With HSEsol, we obtain for the (11-20) surface of CsZnInCl6 in P312 (6.5 Å film) a computed E_g^dir of 4.972 eV.

With r2SCAN+rVV10, we obtain for a neutral vacancy on the N sublattice in monoclinic manganese nitride Mn6N in C2/m, no. 12 (Mn-rich case, periodic cell with 28 atoms) (remark: doubtful: it includes the strain energy of another functional's geometry) a defect formation enthalpy ΔH_f of 2.49 eV.

Calculations on a tetragonal gold copper germanide Au5Cu4Ge(101) slab in P4/mmm, no. 123 (film 6.1 angstroms in thickness) with PBEsol yield a N(E) within ~0.2 eV of E_F of 0.383 states/eV per atom.

With MACE-MPA-0 (machine-learned potential), we obtain for an Au atom occupying a Fe lattice site (site 2 of 2) in hexagonal Mn-Fe-Ga compound MnFe6Ga in P-6m2, no. 187 (1/18 substitution) a substitutional energy of 0.60 eV.

Calculations on a slab model of the (010) surface of Ta-Ru compound TaRu (thickness ≈ 10 Å, Cu substituted for the outermost Ru) with HSE06 yield a N(E) within ~0.2 eV of E_F of 0.513 states/eV per atom.

With r2SCAN, we obtain for a neutral vacancy on the Ge sublattice in tetragonal calcium iridium germanide CaIr2Ge2 in I4/mmm, no. 139 (25-atom simulation cell, with respect to the elemental phases) a defect formation enthalpy ΔH_f of 3.18 eV.

Calculations on an orthorhombic yttrium aluminum nitride YAlN2(100) slab in Pna2_1, no. 33 (film 11.9 angstroms in thickness) with HISS+SOC yield a computed E_g^dir of 2.653 eV.

Calculations on cubic rubidium rhenium chloride Rb2ReCl6 in Fm-3m, no. 225 with B3PW91 (remark: not the ground state; doubtful: a hybrid seldom loses a moment, so this one has probably kept a false state from its start) yield a computed largest E_g near the Fermi energy of 0.994 eV, a computed energy of the lowest unoccupied state relative to the highest occupied state of 0.994 eV and a maximum spin magnetic moment on a single atom of 0.000 Bohr magnetons.